Calculated properties

At the LC-ωPBE-D3(BJ)/SMD//B3LYP-D4 level, the rupture of the Si–H bond in SiH(OH)₂-H on reaction with F⁻ in aqueous medium (3 additional explicit H₂O, etchant at 1 mol L⁻¹, associative reaction path) (remark: this method missed its lab check; the change with temperature is unreliable) shows a log10 k (Eyring, per bond, k in s⁻¹, 80 °C, 1 M etchant) of -1.5.

At the PBE0-D3(BJ)/SMD//B3LYP-D4 level, the aqueous cleavage of the Ge-Si bond of Ge(OH)2-Si on an edge of a ten-atom cage cut from silicon and capped with H, as on a (100) face, with Si elsewhere (a cluster model of SiGe) by water (direct pathway with no adduct intermediate, in pure water, 3 extra water molecules treated explicitly) (remark: this method missed its lab check; the change with temperature is unreliable; rough, as its top isn't a saddle; ωB97M-V's barriers for Ge and SiGe are far above those from measured etch rates) shows a log10 of the reaction rate per bond in 1/s from the Eyring equation for pure water at 80 °C of -7.6 and a log10 of the reaction rate per bond in 1/s from the Eyring equation for pure water at 160 °C of -5.7.

According to LC-ωPBE-D3(BJ)/SMD//B3LYP-D4, SiGe cluster model SiH(GeH₃)(OH)-H undergoing Si-H oxidation by aqueous HO₂⁻ (stepwise oxidative pathway, 1 M etchant, 3 added explicit waters) (remark: this method missed its lab check; the change with temperature is unreliable) has a log10 k (Eyring, per bond, k in s⁻¹, 80 °C, 1 M etchant) of -0.2.

At the LC-ωPBE-D3(BJ)/SMD//B3LYP-D4 level, the oxidation of the Si–Sn bond in the SiGeSn cluster model SiH₂(OH)-SnH₃ by H₂O₂ in aqueous solution (stepwise oxidative pathway, 1 M etchant, 3 added explicit waters) (remark: this method missed its lab check; the change with temperature is unreliable) shows a log10 k (Eyring, per bond, k in s⁻¹, 80 °C, 1 M etchant) of -2.1.

At the r²SCAN-D4/SMD//B3LYP-D4 level, H₃PO₄-induced splitting of Sn(OH)₃-OSn(OH)₃ (SnO₂ model cluster) at its Sn–O bond under aqueous conditions (1 further explicit water, [etchant] = 1 M, path with the metal binding the incoming group first) (remark: this method missed its lab check; the change with temperature is unreliable; rough, as its top isn't a saddle; the metal has fewer neighbors than in many solids, so may react far more easily than its film; the metal may hold too few waters; ωB97M-V's barriers on metals are below measured ones; forms with a further bridge, which can be much lower, were left out) shows a log10 k (Eyring, per bond, k in s⁻¹, 80 °C, 1 M etchant) of 5.6 and a log10 k (Eyring, per bond, k in s⁻¹, 160 °C, 1 M etchant) of 6.9.

According to r²SCAN-D4/SMD//B3LYP-D4, the Si-N bond-breaking reaction in wet etching of silicon nitride by aqueous H₃PO₄ plus H₃O⁺ (cluster model SiF₃-NHSiH₃) (associative route in 1 M pre-associated etchant with 3 extra explicit solvent waters) (remark: this method missed its lab check; the change with temperature is unreliable; ωB97M-V's Si-N barriers are far below those from measured etch rates) has a log10 of the Eyring rate constant per bond (s⁻¹) at 160 °C and 1 M preassociated etchant of 5.3.

At the DLPNO-CCSD(T)/CBS//B3LYP-D4 plus ωB97M-V/SMD solvation level, the hydrolysis of the Si-Si bond in Si(SiH₃)(OH)₂-SiH₃ (a cluster model of silicon) in aqueous solution (no additional explicit waters, 1 M etchant, direct pathway without adduct formation) (remark: this method missed its lab check; the change with temperature is unreliable) shows a log10 of the reaction rate per bond in 1/s from the Eyring equation for pure water at 80 °C of -9.8 and a log10 of the reaction rate per bond in 1/s from the Eyring equation for pure water at 160 °C of -6.5.

According to ωB97M-V/C-PCM//B3LYP-D4, Si-Si bond cleavage in SiH(SiH₃)₂-SiH₃ (a cluster model of silicon) by HF in aqueous solution (4 additional explicit H₂O, etchant at 1 mol L⁻¹, associative reaction path) (remark: this method missed its lab check; the change with temperature is unreliable) has a log10 k (Eyring, per bond, k in s⁻¹, 80 °C, 1 M etchant) of -7.5.